At the MACE-MPA-0 (machine-learned potential) level, Ag substituting for Mg (site 3 of 3) in Mg3Cd3S5Se (Pm) (1 in 6) shows a substitution energy of 2.90 eV.
According to rev-vdW-DF2, the point defect W_Mo in beta-Mn-type Mo₃Al₂C (1/12 substitution) (remark: doubtful: it includes the strain energy of another functional's geometry) has a substitution energy of 0.29 eV.
At the HSE06 level, Te substituting for S in AgCd2TlS4 (I-42m) (1 in 16) (remark: doubtful: it includes the strain energy of another functional's geometry) shows a substitution energy of 0.43 eV.
At the HSE06 level, the point defect Ga_Ge in Mn₂Co₃Ge (P3̄m1, No. 164) (1/6 substitution) (remark: doubtful: it includes the strain energy of another functional's geometry) shows a substitution energy of 0.35 eV.
According to PET-OMat-S (machine-learned potential), the point defect Cl_Se in kesterite-type Ag₂ZnGeSe₄ (1/16 substitution) has a substitution energy of -0.26 eV.
According to BLYP, Lu substituting for Ag (site 2 of 2) in 4H-Ag (P63/mmc) (1 in 36) (remark: doubtful: it includes the strain energy of another functional's geometry) has a substitution energy of -0.91 eV.
At the r2SCAN level, Cl substituting for Te (site 5 of 5) in Zn7Se2Te5 (Cm) (1 in 15) shows a substitution energy of 0.91 eV.
According to LDA, Re substituting for In in TiAl3-type Pd3In (I4/mmm) (1 in 8) (remark: doubtful: it includes the strain energy of another functional's geometry) has a substitution energy of 2.56 eV.
At the r2SCAN level, the point defect Li_Mg in Mg₃RhPd₂Ga₃ (P6̄2m, No. 189) (1/9 substitution) shows a substitution energy of 0.17 eV.
According to HSE06, the point defect Zn_Ag in AgAuS₂ (P1̄, No. 2) (1/9 substitution) (remark: doubtful: it includes the strain energy of another functional's geometry) has a substitution energy of -0.20 eV.
According to PET-MAD-S 1.6 (machine-learned potential), the point defect Si_Ga (next to 1 P and 3 Sb) in Ga₄Al₂P₃Sb₃ (Pm, No. 6) (1/8 substitution) has a substitution energy of 0.74 eV.
According to PET-OMat-S (machine-learned potential), the point defect As_S (next to 4 Mg) in Mg₃Cd₃S₂Se₄ (P3m1, No. 156) (1/8 substitution) has a substitution energy of 2.72 eV.
According to MACE-MPA-0 (machine-learned potential), H substituting for O in wurtzite ZnO (P63mc) (1 in 24) has a substitution energy of 3.74 eV.
According to HSE06, Sr substituting for Rb (site 2 of 2) in Rb2ThSnS4 (P2/m) (1 in 8) (remark: doubtful: it includes the strain energy of another functional's geometry) has a substitution energy of 0.22 eV.
At the r2SCAN level, O substituting for N (site 4 of 5) in HfZr6C2N5 (Imm2) (1 in 10) shows a substitution energy of -1.64 eV.
At the PET-OMat-S (machine-learned potential) level, the point defect I_Se (4-fold site) in CuSe (Cmcm, No. 63) (1/18 substitution) shows a substitution energy of 0.33 eV.
At the r2SCAN level, the point defect W_V in CaV₂O₆ (C2/m, No. 12) (1/6 substitution) (remark: doubtful: it includes the strain energy of another functional's geometry) shows a substitution energy of 1.46 eV.
At the r2SCAN level, B substituting for C in Mn2FeGaC (P2/m) (1 in 6) shows a substitution energy of 0.11 eV.
At the r2SCAN level, the point defect Sn_Ti in TiS₂ (I4₁/amd, No. 141) (1/8 substitution) shows a substitution energy of 3.56 eV.
At the vdW-DF2 level, Zr substituting for Ti in HfTiIr4Zn2 (P4/mmm) (1 in 4) (remark: doubtful: it includes the strain energy of another functional's geometry) shows a substitution energy of 0.01 eV.
According to r2SCAN, the point defect Ta_Hf (4-fold site) in Hf₆PdAs₂ (P31m, No. 157) (1/18 substitution) has a substitution energy of 0.54 eV.
At the PBEsol level, Si substituting for Ge (9-fold site) in Sr2Au2Ge3 (P21/m) (1 in 12) shows a substitution energy of 0.10 eV.
At the LDA level, Si substituting for Ga (site 1 of 2) in InCu3Ga4O8 (Pmm2) (1 in 8) (remark: doubtful: it includes the strain energy of another functional's geometry) shows a substitution energy of -1.55 eV.
According to PBEsol, the point defect Cu_Zn (site 1 of 4) in Ta₃MoZn₈ (P3m1, No. 156) (1/24 substitution) has a substitution energy of 0.18 eV.